Calculated properties

We ran LDA on r2SCAN+rVV10 geometries on a metal–insulator–metal stack (P42/nmc ZrO2 (100) film, TiN (111) electrodes with Ti termination, short-circuited) (8 cation planes thick, clamped to the polar phase's lattice, pseudocubic indices, fourfold axis in the plane along the polar phase's long axis, rock-salt TiN strained to fit the film, abrupt single-domain model) (remark: not checked against measurements; a band edge is near the Fermi level in r2SCAN+rVV10, so carriers may spill into the film) and found that its part of the energy relative to the polar capacitor that comes from the two interfaces and the field is -0.29 J/m². When the first transition state in the aqueous cleavage of the Si-O bond of SiH2(SiH3)-OH (a cluster model of silicon) by HF2⁻ (3 further explicit waters, etchant at 1 mol/L, associative path; at this point: Si-F forms) is calculated with ωB97M-V/SMD//B3LYP-D4, the Si-O Wiberg bond order (bond to the leaving group) is 0.70, the intrinsic atomic orbital charge on the central Si is 0.88 e, the intrinsic atomic orbital charge on the leaving O is -0.87 e and the Si-F Wiberg bond order (forming bond) is 0.11. When dissociative electron attachment to gas-phase AgO yielding O⁻ and Ag is calculated with r2SCAN-D4//ωB97X-D3(BJ) (remark: not checked against measurements), the thermochemical threshold energy at 0 K is 0.70 eV. When a free-standing (112) nanofilm (thickness 1.74 nm) of TaP in No. 109 ([1-10] transport at 300 K, 16 atomic planes, top and bottom surfaces differ, upper one terminated by Ta) is calculated with DFT (r2SCAN) (remark: not checked against measurements; magnetic here, unlike the bulk, perhaps spuriously; functionals differ widely on its moments), the ballistic conductance per width is 3.01 G₀/nm, the ballistic conductance per cross-sectional area is 0.134 ×10¹⁵ S/m², the ratio to the bulk's ballistic conductance per area is 2.48, the ratio to the bulk's conductivity (at the same constant relaxation time) is 0.724 and the share of the ballistic conductance in the majority spin channel is 46 %. We ran optB88-vdW//r2SCAN+rVV10 on the reaction O-H* + SiMe3(NMe2) → O-SiMe3* + HNMe2 (SiMe3(NMe2) = (dimethylamino)trimethylsilane) on hydroxylated rutile SnO2(110), with 4.7 terminal OH and 4.7 bridging OH per nm² (lateral cell area: 1.29 nm²) (remark: r2SCAN+rVV10 missed its lab check on barriers; a lower path may exist; sensitive to the slab's thickness) and found that its transition-state energy (relative to the separated reactants) is -0.20 eV and its largest barrier from a minimum on the path itself is 0.80 eV. We ran hybrid DFT (HSE06) on N migration by the interstitial mechanism in α-Al2O3 in R-3c (path: the lowest for long-range travel, charge -3) (remark: not checked against measurements) and found that its lowest principal value of the saddle's elastic dipole less the ground state's orientation average (positive if it expands the crystal) is -5.8 eV, its middle principal value of the saddle's elastic dipole less the ground state's orientation average (positive if it expands the crystal) is 2.6 eV and its highest principal value of the saddle's elastic dipole less the ground state's orientation average (positive if it expands the crystal) is 11.5 eV. When the reaction AsH3(g) + CH3* → AsH2* + CH4(g) (exchange with a surface group; the molecule's H atom bonds to the surface group's C atom, and the rest of the molecule stays on the surface) at a surface Ga atom on otherwise clean GaAs(001)-c(4×4)α (a neighbouring As bears H, the dimer is the middle one of its block, 1.28 nm² cell) is calculated with transition-state theory on rev-vdW-DF2//r2SCAN+rVV10 (remark: not checked against measurements), the log10 of the rate of crossing the barrier in s⁻¹ (from the gas at 1 Torr, per free site, 400 °C) is -4.9, the log10 of the rate of crossing the barrier in s⁻¹ (from the gas at 1 Torr, per free site, 550 °C) is -3.6, the log10 of the rate of crossing the barrier in s⁻¹ (from the gas at 1 Torr, per free site, 700 °C) is -2.7, the log10 of the rate constant of crossing the barrier in s⁻¹ (from the adsorbed state, 400 °C) is 2.4, the log10 of the rate constant of crossing the barrier in s⁻¹ (from the adsorbed state, 550 °C) is 4.1 and the log10 of the rate constant of crossing the barrier in s⁻¹ (from the adsorbed state, 700 °C) is 5.4. We ran transition-state theory on r2SCAN+rVV10 with PBEsol's prefactor on a lone Cu adatom on an Ti-doped Cu(100) surface (1/4 of top-layer sites substituted) (remark: not checked against measurements; the added element's arrangement is assumed; the prefactor is assumed, and may be tenfold off) and found that its rate per path of exchange with a surface atom (25 °C) is 1.2e+08 s⁻¹, its rate per path of exchange with a surface atom (100 °C) is 1e+09 s⁻¹, its rate per path of exchange with a surface atom (250 °C) is 1.2e+10 s⁻¹ and its rate per path of exchange with a surface atom (400 °C) is 4.6e+10 s⁻¹. We ran HSE06 on r2SCAN geometries on As_Si at a single Shockley stacking fault (1SSF) of type (4,2) on (0001) in SiC in No. 186 (6H polytype, Zhdanov notation read towards the Si face, charge state +1) (remark: not checked against measurements) and found that its segregation energy (on the site nearest the fault plane, negative if bound, from the side of the polar fault on which the guest's energy is lower) is 0.053 eV and its segregation energy (on the lowest site near the fault, negative if bound, from the side of the polar fault on which the guest's energy is lower) is 0.004 eV. When the etch step CHF3(g) → CHF2 (on 1 Ir) + F (on 1 Ir) (CHF3 breaking its C-F bond) on uncovered Ir(111) surface (lateral cell area of 1.02 nm²) is calculated with RPBE//r2SCAN+rVV10 (remark: not checked against measurements), the adsorption energy before reaction (negative if bound) is 0.19 eV and the reaction energy (from the separated reactants to the product) is 0.79 eV. When a hydroxyl's H at an O vacancy holding two H (charge +2) in InGaZnO4 (amorphous, quench rate = 270 K/ps) is calculated with DFT (r2SCAN) (remark: such values missed their lab check, which had only other elements; a learned potential made the glass; some sites include a lasting rearrangement of the glass), the size of the quadrupole coupling C_Q of ²H (mean over 8 sites) is 0.251 MHz, the size of the quadrupole coupling C_Q of ²H (lowest of 8 sites) is 0.220 MHz, the size of the quadrupole coupling C_Q of ²H (highest of 8 sites) is 0.267 MHz and the scatter (1σ) of the size of the quadrupole coupling C_Q of ²H (over 8 sites) is 0.019 MHz. When the reaction tmeda* + O* → CH3N(CH3)CH2CHN(CH3)CH3* + OH* on Co(0001) (tmeda: tetramethylethylenediamine) is calculated with rev-vdW-DF2 (remark: not checked against measurements), the reaction energy (each species adsorbed separately) is 0.06 eV. When a surface Ru atom (bonded to 9 Ru, and to F of the adsorbate; 1.2 Å below the adsorbate-free surface's top heavy atom) beside adsorbed atomic F on Ru(0001)-(2×2) with 0.25 ML of O in hcp sites (surface coverage 0.99 nm⁻²) is calculated with PBEsol ΔSCF on r2SCAN+rVV10 geometries (remark: its lab check passed, but had no case like this), the core-level Ru 3d5/2 binding energy (from the Fermi level, calibrated to one measured line) is 280.06 eV and the core-level Ru 3d5/2 binding-energy shift (relative to the substrate's own line) is 0.07 eV. We ran HSE06 at r2SCAN's lattice on Al on Hf's site next to interstitial H in HfZrO4 in Pc (polar orthorhombic phase, Hf and Zr in alternate (001) planes, charge -2, C1 symmetry, local vibrational mode: the highest of 3) and found that its harmonic wavenumber (96-site cell, one k-point) is 1524 cm-1. When Ta2N in No. 164 (cell and coordinates from the r²SCAN meta-GGA) is calculated with LAK, the mean Fermi velocity is 8.13 ×10⁵ m/s. We ran r2SCAN+rVV10 on (cyclopentadienyl)trimethoxohafnium adsorbed on H-terminated Si(100)-(2×1), one H per surface dimer atom (lateral cell area: 1.18 nm²) (remark: not checked against measurements) and found that its molecular adsorption energy (negative if bound) is -0.55 eV.